Computed values

DFT (r2SCAN) gives an O vacancy near the interface in HfO<sub>2</sub>/SiO<sub>2</sub>/Si(110) (0.5 Å into the amorphous SiO2 from interface 1, the upper (110) face of Si against SiO2, total charge 0, reaction: Si-Si + H2O → Si-OH + H-Si) (remark: one path at one site in one model; more than one step, with one saddle converged; only H's modes are counted; not checked against measurements) a ΔE<sub>ZPE</sub>‡ (forward, H) of -0.186 eV, a change in forward barrier height due to zero-point energy, deuterated of -0.131 eV, a zero-point contribution to the barrier of the back reaction with hydrogen of -0.086 eV, a zero-point energy correction to the reverse barrier for deuterium of -0.061 eV, a zero-point energy correction to the reaction energy, with hydrogen of -0.099 eV and a reaction ZPE change, products minus reactants, with D of -0.070 eV.
DFT (r2SCAN) predicts that an O vacancy near the interface of SiO2 on the polar faces of GaN (1.1 Å into the amorphous SiO2 from interface 2, the N face, (000-1), of GaN against SiO2, total charge 0, reaction: Si-Si + a free H atom → Si• + H-Si, or a bridge of H) (remark: one path at one site in one model; only H's modes are counted, with one too many at the saddle; not checked against measurements) has a ΔE<sub>ZPE</sub>‡ (forward, H) of 0.131 eV, a change in forward barrier height due to zero-point energy, deuterated of 0.093 eV, a zero-point contribution to the barrier of the back reaction with hydrogen of -0.099 eV, a zero-point energy correction to the reverse barrier for deuterium of -0.070 eV, a zero-point energy correction to the reaction energy, with hydrogen of 0.231 eV and a reaction ZPE change, products minus reactants, with D of 0.163 eV.
DFT (r2SCAN) gives an In dangling bond with two As and two O back-bonds close to the interface between Al<sub>2</sub>O<sub>3</sub> and the In-terminated InAs(001) surface (1.0 Å into the InAs from interface 1, the upper cation-terminated (001) face of InAs against Al2O3, total charge 0, reaction: In• + NH3 → In-NH2 + H) (remark: one path at one site in one model; an end point may not be fully relaxed; may include a change elsewhere in the stack; the released atom ends up bonded, not free; the reactants have a lower arrangement; only H's modes are counted; not checked against measurements) a ΔE<sub>ZPE</sub>‡ (forward, H) of -0.223 eV, a change in forward barrier height due to zero-point energy, deuterated of -0.158 eV, a zero-point contribution to the barrier of the back reaction with hydrogen of -0.047 eV, a zero-point energy correction to the reverse barrier for deuterium of -0.033 eV, a zero-point energy correction to the reaction energy, with hydrogen of -0.176 eV and a reaction ZPE change, products minus reactants, with D of -0.124 eV.
DFT (r2SCAN) gives an As dangling bond (backed by one Al, one Ga and one In) near the interface of Al2O3 on As-terminated In0.5Ga0.5As(001) (1.0 Å into the In0.5Ga0.5As from interface 2, the lower As-terminated (001) face of In0.5Ga0.5As against Al2O3, total charge 0, reaction: As-H + NH3 → As-NH2 + H2) (remark: one path at one site in one model; only H's modes are counted, with one too many at the saddle; not checked against measurements) a ΔE<sub>ZPE</sub>‡ (forward, H) of -0.071 eV, a change in forward barrier height due to zero-point energy, deuterated of -0.050 eV, a zero-point contribution to the barrier of the back reaction with hydrogen of 0.076 eV, a zero-point energy correction to the reverse barrier for deuterium of 0.054 eV, a zero-point energy correction to the reaction energy, with hydrogen of -0.147 eV and a reaction ZPE change, products minus reactants, with D of -0.104 eV.
DFT (r2SCAN) predicts that a silicon dangling bond back-bonded to three oxygen atoms near the interface of SiO<sub>2</sub> with Si(110) (4.3 Å into the amorphous SiO2 from interface 2, total charge 0, reaction: Si-H + H′2 → Si-H′ + HH′) (remark: one path at one site in one model; only H's modes are counted; the same calculation in HSE06 missed its lab check) has a ΔE<sub>ZPE</sub>‡ (forward, H) of 0.018 eV, a change in forward barrier height due to zero-point energy, deuterated of 0.013 eV, a zero-point contribution to the barrier of the back reaction with hydrogen of 0.017 eV, a zero-point energy correction to the reverse barrier for deuterium of 0.012 eV, a zero-point energy correction to the reaction energy, with hydrogen of 0.001 eV and a reaction ZPE change, products minus reactants, with D of 0.001 eV.